Task: estimate the HSE06 hybrid DFT result for the point defect P(O) in cubic Cu2O (Pn-3m, cubic) (remark: this charge state isn't settled).
Answer: distance from the P atom to its nearest neighbour, Cu (charge +1) 2.11 Å and displacement of the P atom from the lattice site (charge +1) 0.18 Å

Q: What does r2SCAN meta-GGA give for a Zn atom (neighbours O at 1.96, 1.99, 2.03 and 2.05 Å; nearest metal In at 3.16 Å; 2.34 Å from the defect) at an O vacancy (charge +2; the missing O was bonded to 2 In and 2 Zn; nearest metals Zn at 2.3 Å, In at 2.5 Å, Zn at 3.1 Å, Ga at 3.3 Å and In at 3.3 Å) in amorphous InGaZnO4 of low density (5.24 g/cm³) (remark: such values missed their lab check; a learned potential made the glass)?
A: The quadrupole coupling C_Q of ⁶⁷Zn is 50.3 MHz and the field-gradient asymmetry η is 0.03.

Task: estimate the r²SCAN ΔSCF on r²SCAN+rVV10 geometries result for a Si atom (bonded to 3 C and Cl) of intact adsorbed SiMe3Cl on Mo(110), with half a layer of O in threefold hollows (2×1) (coverage 0.89 per nm²) (remark: its lab check passed, but had no case like this; at best metastable, as a reacted form is lower).
Answer: core-level Si 2p3/2 binding energy (from the Fermi level, calibrated to one measured line) 101.42 eV

Q: What does r²SCAN+rVV10 give for an unsupported (111) nanosheet comprising 5 cationic layers of orthorhombic Pca21-HfO2 (polar axis c, in-plane lattice relaxed, with areas as cut, with 1 × (OH⁻ added on the positive face and H⁺ added on the negative face) per 45 Å² cell) (remark: not checked against measurements)?
A: The mean bond length of OH bound to 2 cations (at the polarization's negative face) is 2.17 Å and the mean Bader charge of OH bound to 2 cations (at the polarization's negative face) is -0.70 e.

Q: What does r²SCAN-D4//ωB97X-D3(BJ) give for the gas-phase dissociative electron attachment e⁻ + GeH2(vinyl) → GeH(vinyl) + H⁻ (remark: not checked against measurements)?
A: The thermochemical threshold energy at 0 K is 1.81 eV.

Q: What does CCSD(T)//ωB97X-D3(BJ) give for the gas-phase dissociative electron attachment e⁻ + LaMe2(OH) → LaMe(OH)⁻ + CH3 (remark: not checked against measurements)?
A: The thermochemical threshold energy at 0 K is 1.70 eV.

Q: What does HSE06 on r²SCAN+rVV10 geometries give for 2H-WSe2:Nb (P63/mmc, [Nb] = 6.7×10²⁰ cm⁻³, 4.17% of W sites) (bulk layered crystal, periodic array of neutral dopants, at the undoped r2SCAN+rVV10 lattice, no spin-orbit coupling) (remark: not checked against measurements; the sampled k-points may miss some valleys)?
A: The Fermi level below the valence band edge is 0.282 eV and the Fermi level below the conduction band edge is 1.708 eV.

Task: estimate the ωB97X-D3(BJ) result for gaseous MoF3Cl3⁺ (doublet, cation of: trichlorotrifluoromolybdenum).
Answer: shortest Mo-F distance (center to ligand) 1.785 Å, longest Mo-F distance (center to ligand) 1.798 Å, shortest Mo-Cl distance (center to ligand) 2.152 Å, longest Mo-Cl distance (center to ligand) 2.427 Å, smallest Cl-Mo-Cl angle 64 degrees and largest Cl-Mo-Cl angle 159 degrees

Task: estimate the rev-vdW-DF2 with HSE06 band edges result for the point defect Ce(In) in cubic In2O3 (on the 24d site with 6 O neighbours at a mean 2.19 Å, with the pure elements as reservoirs) (remark: not checked against measurements).
Answer: formation energy with Fermi level in mid gap -5.53 eV and most stable charge with Fermi level in mid gap 1 e

Task: estimate the ωB97M-V/SMD//B3LYP-D4 result for hydrolytic Si–N scission by the acid H3O⁺(aq) in a Si(NH2)(OH)2-NH2 cluster representing silicon nitride (3 further explicit waters, etchant at 1 mol/L, associative path) (remark: this method missed its lab check; ωB97M-V's Si-N barriers are far below those from measured etch rates).
Answer: gas-phase electronic part of the Gibbs energy barrier at 25 °C 17.3 kJ/mol, continuum solvation part of the Gibbs energy barrier at 25 °C 26.8 kJ/mol, zero-point part of the Gibbs energy barrier at 25 °C -12.2 kJ/mol, thermal enthalpy part of the Gibbs energy barrier at 25 °C 2.3 kJ/mol and entropic (-TΔS) part of the Gibbs energy barrier at 25 °C -5.0 kJ/mol

Q: What does r2SCAN meta-GGA give for P substituting for Al at the coincidence interface of NiAl(110) with bcc Ta(110) (substituting on the most open Al site, one solute atom per 0.70 nm², matched at 2:3 surface cells, rotated by 0°, Ta strained by 0.1% and 0.1%) (remark: not checked against measurements; an idealized interface, with no sites tried inside the Ta)?
A: The segregation energy from a substitutional site in bulk NiAl (negative if bound) is -0.73 eV.

Q: What does optB88-vdW//rev-vdW-DF2 give for the reaction Sc(Me-amd)Cp2* + H* → Sc(Me-amd)(Cp)* + CpH* on Al/Sc-terminated Al3Sc(111) (Me-amd: N,N'-dimethylacetamidinate) (remark: the same calculation in rev-vdW-DF2 missed its lab check; the path may rise further; only an estimate, as no saddle converged)?
A: The activation barrier from the separately adsorbed reactants is 1.43 eV.